dielectric-dependent hybrid r²SCAN gives KCl [Fm-3m] a theoretical band gap of 9.0 eV. Experiment gives it a band gap of 8.7 eV. dielectric-dependent hybrid r²SCAN predicts that MgO [Fm-3m] has a theoretical band gap of 8.8 eV. When MgO (Fm-3m) is measured, the band gap is 7.8 eV (rock-salt, approximate).